Computed values

Within PBE+D3(BJ), NbTi2ReS8 [P3m1, no. 156] (fixed NbW2ReS8 cell) (remark: doubtful) is found to have a total magnetic moment per atom of 0.03 μB/atom.